DFT results

Formula & Symmetry & System & observed & Method & Enthalpy of formation [eV atom⁻¹] \\
\hline
double perovskite NaBa2IO6 & - & - & - & DFT (r2SCAN) & -2.00 \\
SrGeO3 & #2 & - & - & r2SCAN+rVV10 & -2.54 \\
GeBrF5 & #15 & - & - & r2SCAN+rVV10 & -1.96 \\
TlBiS2 & R3m & - & - & DFT (r2SCAN) & -0.48 \\
Sr2AlSbO6 & #225 & - & - & hybrid DFT (HSE06) & -2.59 \\
K2Cd3BH4 & #143 & - & - & r2SCAN+rVV10 & -0.26 \\
LiMoIr8 & #83 & - & - & DFT (r2SCAN) & -0.12 \\
Cu6S5 & #148 & spin-restricted & - & DFT (r2SCAN) & -0.04 \\
PbNbS2 & #194 & - & - & rev-vdW-DF2 & -0.98 \\
Pt3SnP & #99 & - & - & DFT (PBEsol) & -0.49 \\
ordered Ba0.5Sr0.5Hf0.5Ti0.5O3 & #99 & - & - & DFT (r2SCAN) & -3.52 \\
La4PdTl12 & I4/mmm & - & - & DFT (r2SCAN) & -0.39 \\
AuSiAs & #160 & - & - & r2SCAN+D4 & -0.09 \\
Sr3OI3Cl & #2 & - & - & r2SCAN+rVV10 & -2.39 \\
CuInTe2 & #122 & - & formation enthalpy = -107.1 kJ/mol & hybrid DFT (HSE06) & -0.43 \\
Mo6ReTc & #123 & - & - & DFT (r2SCAN) & 0.03 \\
Pd2Te & #63 & - & - & vdW-DF-cx & -0.21 \\
NaScAs2O7 & #5 & - & - & r2SCAN+rVV10 & -2.16 \\
Ag10Te4Br3 & #63 & - & - & DFT (r2SCAN) & -0.24 \\
Tb4CdO4Cl6 & #164 & - & - & vdW-DF-cx & -2.87 \\
NbSeCl & #164 & - & - & r2SCAN+rVV10 & -1.32 \\
cubic Laves phase LuFe2 & - & - & - & DFT (r2SCAN) & -0.06 \\
half-Heusler ScAuSn & #216 & - & - & DFT (r2SCAN) & -0.85 \\
Nb2Si & #140 & - & - & DFT (r2SCAN) & -0.63 \\
Ra2NiPt & P-3m1 & - & - & DFT (r2SCAN) & -0.30 \\
NaIr2B2 & #70 & - & - & DFT (r2SCAN) & -0.40 \\
Sc2B & #166 & - & - & DFT (r2SCAN) & -0.43 \\
RbSbO2 & #15 & - & - & hybrid DFT (HSE06) & -1.48 \\
K2SeF6 & #164 & - & - & DFT (r2SCAN) & -2.38 \\
K3TlF4 & R3m & - & - & DFT (r2SCAN) & -2.65 \\
Pb5Te3I4 & #2 & - & - & r2SCAN+rVV10 & -0.56 \\
Li3Hg & #225 & - & - & DFT (r2SCAN) & -0.28 \\